{"compound": "OsAgO3", "space_group": "R-3c", "method": "r2SCAN", "B0 [GPa]": 223}
{"compound": "K4Pt3Ge5", "space_group": "R3", "system": "no spin", "method": "r2SCAN", "E_f [eV/atom]": -0.38}
{"compound": "UCaBa2O6", "space_group": "P2_1/c", "method": "r2SCAN", "net spin moment [Bohr magnetons per atom]": 0.00}
{"compound": "FeTl2LiCl6", "space_group": "P4/mbm", "method": "r2SCAN+U+rVV10", "crystal density [g/cc]": 4.84, "formation energy ΔEcp relative to the most competing phases [meV atom⁻¹]": 26}